Ti<sub>2</sub>RuO (P2<sub>1</sub>/m) | DFT-r2SCAN | energy of formation -1.73 eV/atom
Sr<sub>3</sub>Sn<sub>2</sub>S<sub>7</sub> (Pbam) | r2SCAN+rVV10 | bulk modulus 49 GPa